Na2OsCdH6 in #164 by r²SCAN → electron density-of-states effective mass 1.6 m0, effective density of states at the conduction band edge at room temperature 5.1e+19 per cm³, energy of the next conduction band above the lowest one 1.05 eV, hole effective mass m_h* 4.5 m0, DOS effective mass m*_DOS (holes) 8.9 m0, 300 K effective density of valence-band states N_V 6.7e+20 per cm³